TiSc₆Te₂ in P-62m / MACE-MPA-0 (machine-learned potential) / Voigt–Reuss–Hill shear modulus 24.38 GPa / isotropic Young's modulus in the Voigt–Reuss–Hill (VRH) scheme 63.49 GPa / elastic tensor component C11 78.19 GPa / elastic tensor component C12 41.09 GPa / elastic tensor component C13 43.32 GPa / elastic tensor component C33 69.50 GPa
In₂Ba₃O₅Cl₂ in I4/mmm / PBEsol / Voigt–Reuss–Hill shear modulus 33.67 GPa / isotropic Young's modulus in the Voigt–Reuss–Hill (VRH) scheme 87.58 GPa / elastic tensor component C11 136.7 GPa / elastic tensor component C12 85.28 GPa / elastic tensor component C13 40.72 GPa